Calculated properties

InGaZnO4 in a low-density amorphous state at 4.75 g/cm³, Ga atom (bonded to 4 O; 3.53 Å from the defect) at interstitial H (charge +1; as a hydroxyl; nearest metals In at 2.6 Å, In at 2.6 Å, Zn at 2.8 Å, In at 2.8 Å and Zn at 3.0 Å); r2SCAN meta-GGA (remark: such values missed their lab check; a learned potential made the glass; the sign means little, as η is near 1); nuclear quadrupole coupling constant C_Q of ⁷¹Ga: -11.8 MHz; asymmetry parameter of the nuclear quadrupole interaction: 0.92